DFT results

With r2SCAN+rVV10, against HSE06's band edges, we obtain for interstitial H in CdAl2GeAs4 (space group I-4) a donor ionisation energy (EC − ED) of 0.31 eV, an acceptor level position above Ev of 0.80 eV, an energy separation between the deepest defect level and the nearest band edge of 0.31 eV and a ΔE_form(H_i, q = +1) at the VBM of 0.97 eV.
Calculations on nickel at the copper position in LiCuHgHfO4 (space group P2/m) with r2SCAN, against HSE06's band edges yield a donor ionisation energy (EC − ED) of 2.21 eV, an acceptor level position above Ev of 2.32 eV, an energy separation between the deepest defect level and the nearest band edge of 0.99 eV, a peak position of the acceptor luminescence band of 1.66 eV and a classical carrier capture barrier ΔEb of 1.25 eV.
With a hydrogen-like model (on r2SCAN's band mass), we obtain for interstitial Cu in AlSi4C4N (space group P3m1) (remark: a hydrogen-like estimate) a donor ionisation energy (EC − ED) of 0.05 eV and an energy separation between the deepest defect level and the nearest band edge of 0.05 eV.
With r2SCAN+rVV10, against HSE06's band edges, we obtain for Sb on Te's site in Cs2InAlTe4 (space group C2) a donor ionisation energy (EC − ED) of 1.89 eV, an acceptor level position above Ev of 1.21 eV, an energy separation between the deepest defect level and the nearest band edge of 1.21 eV, a peak position of the acceptor luminescence band of 0.91 eV and a classical carrier capture barrier ΔEb of 0.59 eV.
Calculations on hydrogen at an interstitial site in PbS (space group Cmcm) with r2SCAN+rVV10, against HSE06's band edges yield a donor ionisation energy (EC − ED) of 0.14 eV, an acceptor level position above Ev of 1.48 eV, an energy separation between the deepest defect level and the nearest band edge of 0.14 eV and a ΔE_form(H_i, q = +1) at the VBM of 0.39 eV.
Calculations on interstitial H in Ba3ScSb3 (space group Cmce) with r2SCAN+rVV10, against HSE06's band edges yield a donor ionisation energy (EC − ED) of 0.81 eV, an acceptor level position above Ev of 0.53 eV, an energy separation between the deepest defect level and the nearest band edge of 0.53 eV and a ΔE_form(H_i, q = +1) at the VBM of 0.64 eV.
With r2SCAN, against HSE06's band edges, we obtain for nitrogen at the oxygen position in cerussite (PbCO3) a donor ionisation energy (EC − ED) of 3.72 eV, an acceptor level position above Ev of 1.78 eV and an energy separation between the deepest defect level and the nearest band edge of 1.78 eV.
Calculations on phosphorus at the sulfur position in YAgS2 (space group Pnma) with r2SCAN, against HSE06's band edges yield a donor ionisation energy (EC − ED) of 2.65 eV, an acceptor level position above Ev of 0.78 eV, an energy separation between the deepest defect level and the nearest band edge of 0.78 eV, a defect luminescence band maximum of 1.91 eV and a classical carrier capture barrier ΔEb of 1.98 eV.
With r2SCAN+rVV10, against HSE06's band edges, we obtain for hydrogen at an interstitial site in BS (space group R3m) a donor ionisation energy (EC − ED) of 1.53 eV, an acceptor level position above Ev of 1.42 eV, an energy separation between the deepest defect level and the nearest band edge of 1.42 eV and a ΔE_form(H_i, q = +1) at the VBM of 1.30 eV.
Calculations on interstitial H in Li2Ca2MgSn2Te6 (space group R3m) with r2SCAN, against HSE06's band edges yield a donor ionisation energy (EC − ED) of 0.86 eV, an energy separation between the deepest defect level and the nearest band edge of 0.29 eV, an acceptor level position above Ev of 0.29 eV and a ΔE_form(H_i, q = +1) at the VBM of 1.53 eV.
With r2SCAN, against HSE06's band edges, we obtain for hydrogen at an interstitial site in YCu2ScTeSe3 (space group P3m1) a donor ionisation energy (EC − ED) of 1.19 eV, an acceptor level position above Ev of 0.05 eV, an energy separation between the deepest defect level and the nearest band edge of 0.05 eV and a ΔE_form(H_i, q = +1) at the VBM of 1.52 eV.
With r2SCAN, against HSE06's band edges, we obtain for hydrogen at an interstitial site in ordered Hg0.5Cd0.5BeTe2 (space group I-4) a donor ionisation energy (EC − ED) of 0.96 eV, an acceptor level position above Ev of 1.03 eV, an energy separation between the deepest defect level and the nearest band edge of 0.96 eV and a ΔE_form(H_i, q = +1) at the VBM of 1.01 eV.
Calculations on magnesium at the aluminum position in Al4Sb2Te2Se (space group Cmc2_1) with r2SCAN+rVV10, against HSE06's band edges yield a donor ionisation energy (EC − ED) of 1.99 eV, an ionisation energy of the Mg acceptor (EA − E_VBM) of 0.41 eV and an energy separation between the deepest defect level and the nearest band edge of 0.41 eV.
Calculations on hydrogen at an interstitial site in Sc2WO6 (space group P321) with r2SCAN, against HSE06's band edges yield a donor ionisation energy (EC − ED) of 0.70 eV, an energy separation between the deepest defect level and the nearest band edge of 0.70 eV and a formation energy of H_i⁺ at the VBM relative to H2 gas of -2.78 eV.
With r2SCAN, against HSE06's band edges, we obtain for hydrogen at an interstitial site in HgBe4Te5 (space group I-4m2) a donor ionisation energy (EC − ED) of 1.25 eV, an energy separation between the deepest defect level and the nearest band edge of 0.66 eV, an acceptor level position above Ev of 0.66 eV and a ΔE_form(H_i, q = +1) at the VBM of 1.29 eV.
With r2SCAN+rVV10, against HSE06's band edges, we obtain for hydrogen at an interstitial site in Sr3SnS (space group Pnma) a donor ionisation energy (EC − ED) of 0.87 eV, an acceptor level position above Ev of 0.32 eV, an energy separation between the deepest defect level and the nearest band edge of 0.32 eV and a ΔE_form(H_i, q = +1) at the VBM of 0.34 eV.